First-principles data

gaseous [Ga(CF3)3]2; PBE0-D3(BJ); closest Ga-C separation between the central atom and its ligands: 2.009 Å; longest Ga–C distance from central atom to ligand: 2.042 Å; IAO net atomic charge on the central gallium atom: 0.71 e; QTAIM charge on the central Ga: 1.44 e; through-space distance between the two central atoms: 4.073 Å